Computed values

N at the Σ13 (431)[-111] symmetric tilt grain boundary in fcc Cu, A = 0.98 nm² per solute; RPBE (remark: the same calculation in r2SCAN missed its lab check); minimum segregation energy over all sites, relative to an interstitial site in bulk Cu (negative if bound): -0.55 eV